First-principles data

crystal, system, method, remark, result
clean Cu(111) surface, "C atom (bonded to H and 2 O) of intact adsorbed HCOOH, coverage 1.14 per nm²", r2SCAN+rVV10, -, C–H bond length 1.10 Å; shortest C–O bond length 1.22 Å; largest bonded C–O distance 1.31 Å; height above the topmost non-hydrogen atom of the adsorbate-free surface 3.1 Å
clean monoclinic ZrO2(-111) surface, "C atom (bonded to 3 H and C) of intact adsorbed acetic acid, coverage 0.75 per nm²", r2SCAN+rVV10, "at best metastable, as a reacted form is lower", C–H bond length 1.09 Å; d(C–C) 1.51 Å; height above the topmost non-hydrogen atom of the adsorbate-free surface 2.0 Å
hydroxylated (-111) face of monoclinic-phase HfO2 bearing 2.3 terminal and 2.3 bridging OH groups per square nanometer, "C atom (bonded to 3 H and C) of intact adsorbed EtOH, coverage 0.76 per nm²", r2SCAN+rVV10, -, C–H bond length 1.09 Å; d(C–C) 1.51 Å; height above the topmost non-hydrogen atom of the adsorbate-free surface 2.7 Å
bare Rh(111), "C atom (bonded to H and 2 C) of intact adsorbed MgCp2, coverage 1.01 per nm²", r2SCAN+rVV10, "partly dissociated, with a bond stretched by over 18%; at best metastable, as a reacted form is lower", C–H bond length 1.08 Å; minimum C–C bond length 1.38 Å; largest bonded C–C distance 1.44 Å; height above the topmost non-hydrogen atom of the adsorbate-free surface 3.1 Å
clean CoSi2(111) with the surface stacking sequence Si/Co/Si, "C atom (in C2H5; bonded to 3 H and C) of reacted GaEt3 (split into C4H10Ga (on Co and Si) and C2H5 (on Si)), coverage 0.91 per nm²", r2SCAN+rVV10, other products may be lower, C–H bond length 1.09 Å; d(C–C) 1.52 Å; height above the topmost non-hydrogen atom of the adsorbate-free surface 2.7 Å
clean MgO(100), "C atom (bonded to 3 H and C; one of 4 alike) of intact adsorbed SiH3(NiPr2), coverage 0.71 per nm²", r2SCAN+rVV10, -, C–H bond length 1.09 Å; d(C–C) 1.53 Å; height above the topmost non-hydrogen atom of the adsorbate-free surface 4.5 Å
hydroxylated (0001) surface of α-Al2O3 with a bridging OH density of 15.3 nm⁻², "C atom (bonded to 3 H and C; one of 8 alike) of intact adsorbed Ti(OiPr)4, coverage 0.73 per nm²", r2SCAN+rVV10, -, C–H bond length 1.09 Å; d(C–C) 1.52 Å; height above the topmost non-hydrogen atom of the adsorbate-free surface 3.2 Å
clean Mo(110) surface, "C atom (bonded to H, C and S, and to 2 Mo of the surface) of intact adsorbed thiophene, coverage 0.89 per nm²", r2SCAN+rVV10, "at best metastable, as a reacted form is lower", C–H bond length 1.10 Å; d(C–C) 1.47 Å; C–S bond length 1.86 Å; min. C-Mo bond length (to surface) 2.41 Å; longest C–Mo bond length to the surface 2.42 Å; height above the topmost non-hydrogen atom of the adsorbate-free surface 1.9 Å